First-principles data

Within r2SCAN, orthorhombic La2GaAlSi4 (space group Amm2) (remark: doubtful) is found to have a La2GaAl5–La2GaSi5 mixing energy (Amm2 endmembers as reference) of -3.353 meV/atom.